Computed values

Y-Al-Sn compound YAlSn (P-6m2) by LDA → volume per atom 22.6 Å^3/atom
ordered Ge0.7Si0.3 (R3m), +0.8% biaxial strain parallel to (11-20) by GFN1-xTB (tight binding) → volume per atom 23.9 Å^3/atom